At the DFT (r2SCAN) level, O interstitial in a TiN(001)/monoclinic HfO2(010)/TiN(001) stack containing 3.7 additional O per nm² (defect in the m-HfO2 layer, 10.4 Å away from the electrode's terminating plane at interface 1, at a density of 9.4 × 10¹³ cm⁻²) (remark: one site in one model; the defect moves or rebonds away from this site; a lone defect's would differ; only one void was searched; not checked against measurements) shows an E_form (E_F = electrode Fermi level, μ referenced to molecular O2) of -0.84 eV.